DFT results

A neutral C self-interstitial (Cᵢ) in Hf₅Nb₃CN₇ in Pm (32-site supercell, all Δμ = 0 relative to the elemental phases) was studied in PET-MAD-S 1.6 (machine-learned potential), where its defect formation energy equals 4.44 eV. The (110) surface of NbCoGe in F-43m (14.0 Å film) was studied in PBEsol, where its surface energy equals 2.73 J/m2. PdCu₄Zn₅ in P4/mmm was studied in MACE-MPA-0 (machine-learned potential), where its energy of formation equals -0.18 eV/atom. Within r2SCAN+D3(BJ)-ATM, a neutral Ga-on-Cu antisite in Au4CuGa2 in Pbam (28-atom cell, from the pure elements) is found to have a defect formation energy of -0.13 eV. A neutral Cr-site vacancy (VCr) (6-fold site) in Cr₃GaC₂ in P6₃/mmc (48-site supercell, all Δμ = 0 relative to the elemental phases) was studied in PET-OMat-S (machine-learned potential), where its defect formation energy equals 2.77 eV. Within HSEsol, a (101̄0)-oriented Ti₂GaC MAX phase surface (10.5 Å thick layer) is found to have a density of states within about 0.2 eV of the Fermi level of 0.357 states/eV per atom. Within PBEsol+SOC, As substituting for Se in PbSe2 in I4/mcm (1 in 16) (remark: doubtful: it includes the strain energy of another functional's geometry) is found to have a substitution energy of 0.64 eV. The (10-10) surface of Y2Pt3Cu in P63/mmc (9.4 Å film) was studied in HISS, where its work function equals 3.43 eV. Within HSEsol+SOC, a (1 1 0)-oriented NaTl₂AlF₆ surface in Fm3̄m (8.8 Å thick layer) is found to have an ionization energy of 7.54 eV. A (0001) film of Mg2CuAl (about 13 Å thick (on the ordered crystal's own axes)) was studied in HISS (remark: doubtful), where its work function equals 2.78 eV. Within HSE06, Sb incorporated on the Bi sublattice (SbBi) in Y₂Ge₂Bi in P4/mbm (1/6 substitution) is found to have a density of states within about 0.4 eV of the Fermi level of 0.435 states/eV per atom. Within HSE12s, a slab model of the (0001) surface of TiGe₂ (with a thickness of about 11 Å) is found to have a density of states within about 0.2 eV of the Fermi level of 0.439 states/eV per atom. The (11-20) surface of NaRhS2 in P-3m1 (3.6 Å film) was studied in r2SCAN (remark: doubtful), where its work function equals 5.06 eV. Within MACE-MPA-0 (machine-learned potential), Ti₃MoSi₄ in Cmc2₁ is found to have a lowest optical phonon at the zone centre (negative if imaginary) of 63.40 cm⁻¹. Within r2SCAN, a (0 1 0)-oriented Sr₂UCu₂S₅ surface in C2/m (7.8 Å thick layer) (remark: doubtful: the gap is so narrow that the bands may be crossed or inverted) is found to have a computed band gap of 0.13 eV. Within PBEsol, TaW₂ in P6₃/mmc is found to have a volume of 17.1 Å³/atom. Within r2SCAN, a (112̄0)-oriented Ba₂Pt₆GeAs surface in R3̄m (10.0 Å thick layer) is found to have a mean distance to the nearest neighbour of 2.601 Å, a distance between the film's outermost nuclei of 9.144 Å and a shortest distance between two atoms of 2.422 Å. Within rVV10, a two-dimensional crystal of SbSeCl in R3̄m (5L) (remark: doubtful) is found to have an electron affinity of 5.75 eV. a (0 0 1)-oriented CsKO surface in C2/m (20.3 Å thick layer) was studied in PBEsol+D3(BJ), where its computed band gap equals 0.66 eV. Mg₃Ni₂In₂ in R3̄m was studied in PET-OMat-S (machine-learned potential), where its volume equals 18.0 Å³/atom. Tc incorporated on the Re sublattice (TcRe) in tetragonal Ba₂CaReO₆ (1/4 substitution) was studied in rMS-RPBEl (remark: doubtful: it includes the strain energy of another functional's geometry), where its substitution energy equals 0.26 eV. ordered CdS₀.₂₅Se₀.₅Te₀.₂₅ in Amm2 was studied in HSE06, where its computed band gap equals 1.17 eV. Within HSE06, the (010) surface of Ta6W5Mo in Immm (13.6 Å film) is found to have a computed band gap of 0.00 eV. a (1 0 0)-oriented RbMoPO₅Cl surface in P4/nmm (6.5 Å thick layer) was studied in LDA (remark: doubtful: it includes the strain energy of another functional's geometry), where its surface energy equals 0.30 J/m2. Within optB88-vdW, a neutral Sc-on-Ir antisite in Sc3Ir3Ge2Si in P31m (27-atom cell) is found to have a density of states within about 0.4 eV of the Fermi level of 0.327 states/eV per atom. In incorporated on the Pd sublattice (InPd) (site 4 of 5) in TaFePd₁₄ in P4/mmm (1/28 substitution) was studied in r2SCAN, where its lattice constant a equals 5.618 Å, its lattice constant c equals 7.642 Å, its mean distance from the doped site to its 12 nearest neighbours equals 2.778 Å and its change in volume per atom equals 1.157 %. a (0 1 0)-oriented La₆GeSe₅ surface in C2/m (12.8 Å thick layer) was studied in r2SCAN, where its mean distance to the nearest neighbour equals 3.006 Å, its distance between the film's outermost nuclei equals 10.93 Å and its shortest distance between two atoms equals 2.909 Å. Within PET-OMat-S (machine-learned potential), Cd incorporated on the Pd sublattice (CdPd) in CaPd₂Au₄ in I4/mmm (1/8 substitution) is found to have a substitution energy of -0.26 eV. A neutral Fe-site vacancy (VFe) in Cr₂FeGaN in P4/mmm (periodic cell with 30 atoms) was studied in r2SCAN, where its mean outward shift of the defect site's first shell of neighbours equals 0.020 Å. Neutral antisite Pd on the Cu sublattice (PdCu) (5-fold site) in La₂PdCu₃Ge₄ in P4̄m2 (30-site supercell, all Δμ = 0 relative to the elemental phases) was studied in PET-OMat-S (machine-learned potential), where its defect formation energy equals -0.83 eV. A neutral S-site vacancy (VS) (site 1 of 3) in RbTlS₅ in Cm (28-site supercell, all Δμ = 0 relative to the elemental phases) was studied in HSE06, where its defect formation energy equals 0.17 eV. Ga₂Mg₃Bi₃ in Fmmm was studied in PET-MAD-S 1.6 (machine-learned potential), where its elastic Debye temperature equals 160.3 K.